When monoclinic CsMgAlTe₃ (space group C2/c, No. 15) is calculated with HSE, the calculated smallest valence-to-conduction band separation at the same k-point is 2.93 eV and the calculated Eg^SOC is 2.66 eV.